First-principles data

Compound & Method & Remark & Result \\
\hline
I-4 ZnAl2Se4(100) on Fd-3m Ge(100) & r2SCAN+rVV10 & - & work of interfacial separation 0.97 J m⁻²; minimum atom–atom distance between film and substrate 2.39 angstrom; interfacial dipole energy 1.10 eV \\
MgMoN₂(0001) (P6₃/mmc) with a Ti₈C₅(0001) (R3̄m) overlayer & r2SCAN+rVV10 & - & minimum atom–atom distance between film and substrate 2.23 angstrom; interfacial dipole energy 1.91 eV \\
junction between GaAs₀.₁₈₇₅Sb₀.₈₁₂₅ and In₀.₈₁₂₅Al₀.₁₈₇₅As₀.₈₇₅Sb₀.₁₂₅ on AlAs₀.₃₇₅Sb₀.₆₂₅(001) & HSE06 with spin–orbit coupling & - & CBO (second layer − the first layer) -0.546 eV; VBO (first layer − the second layer) 0.492 eV; calculated energy gap of the first layer 0.578 eV; calculated energy gap of the second layer 0.524 eV \\
P6/mmm AlB2(10-11) on Fm-3m SrCl2(111) & r2SCAN+rVV10 & - & minimum atom–atom distance between film and substrate 2.42 angstrom; interfacial dipole energy 0.54 eV \\
largely disordered RuTl on amorphous HfO2 with 2 O/nm² between them & r²SCAN & a learned potential made the glass & vacuum work function of the separated metal slab 4.294 eV; W_sep (unrelaxed) 1.334 J m⁻² \\
BaGe on ZnO(10-10) & r2SCAN with HSE06 band edges & this method failed its lab check & n-type Schottky barrier -0.43 eV; p-type Schottky barrier 2.93 eV \\
I4/mmm Na2HgO2(001) on I4/mcm Ba3SiO5(001) & r2SCAN+rVV10 & - & work of interfacial separation 0.45 J m⁻²; minimum atom–atom distance between film and substrate 2.27 angstrom; interfacial dipole energy -0.23 eV \\
SrMg₂Bi₂(0001) (P3̄m1) with a FeNi(101) (P4/mmm) overlayer & r2SCAN+rVV10 & this method failed a lab check: work of separation & work of interfacial separation 1.84 J m⁻² \\
CrN(100) (Fm3̄m) on a UO₃(100) (Pm3̄m) substrate & r2SCAN+rVV10 with HSE06 band edges & - & VBO (film − the substrate) 0.82 eV; CBO (film − the substrate) 0.11 eV \\
GaAs(110) with a MoIr overlayer & r2SCAN with HSE06 band edges & this method failed its lab check & n-type Schottky barrier 0.45 eV; p-type Schottky barrier 0.77 eV \\
YVO₄(100)/Cu(001) interface & r2SCAN+rVV10 & this method failed a lab check: a work of adhesion's change between two substrates & work of separation (WoS) 0.83 J m⁻²; metal–substrate work of adhesion Wa (not exceeding 2σ_metal) 0.83 J m⁻²; Young's contact angle 126 degrees \\
Hf₂Si(101) (I4/mcm) with a Ta₂N(101̄0) (P3̄1m) overlayer & r2SCAN+rVV10 & - & work of interfacial separation 4.08 J m⁻²; minimum atom–atom distance between film and substrate 2.20 angstrom; Φ(film) − Φ(substrate) 0.73 eV \\
ZrC(100) (Fm3̄m) contact to Ba₂NF(0001) (R3̄m) & r2SCAN+rVV10 with HSE06 band edges & this method failed a lab check: a barrier's change between two metals on one substrate & n-type Schottky barrier 1.25 eV; p-type Schottky barrier 0.59 eV \\
AlGaN₂(101̄0) with a TaB₂ overlayer & r²SCAN & - & interfacial energy 1.51 J m⁻² \\
Zr-terminated SrZrO₃(010)/Os(0001) interface & r2SCAN+rVV10 & - & metal–substrate distance 2.15 angstrom \\
a-SiO₂–W₃Ga interface & r2SCAN with HSE06 band edges & a learned potential made the glass; doubtful & p-type Schottky barrier 4.906 eV \\